Computed values

LDA gives the (11-20) surface of ZnSiCS (space group R3m) (9.9 Å film) an IP of 5.22 eV. LDA gives the (100) surface of W3Mo2 (space group C2/m) (6.4 Å film) a computed bandgap energy of 0.00 eV. PBE predicts that the Ti_Al defect (6-fold site) in YAl3N4 (space group C2/m, monoclinic) (site fraction 1/12) has a ΔE_sub of -0.37 eV. PBE predicts that the P_S defect (next to 3 Hf) in HfZrS4 (space group P-3m1, trigonal) (+1.5% biaxial strain in the (0001) plane, 1/16 doping) (remark: doubtful: it includes the strain energy of another functional's geometry) has a ΔE_sub of 2.70 eV. PBEsol gives Pd6Si2Ge (space group P-6) a formation energy per atom of -0.71 eV per atom. PBE predicts that RhCu2(001) (space group I4/mmm, tetragonal) (10.9-Å-thick slab) has a computed bandgap energy of 0.00 eV. r2SCAN predicts that 2H-aluminum phosphide(10-10) (16.8-Å-thick slab) has an IP of 5.94 eV. r2SCAN gives Al3PAsSb(010) (space group Cm, monoclinic) (8.2-Å-thick slab) a computed lowest direct bandgap of 1.539 eV.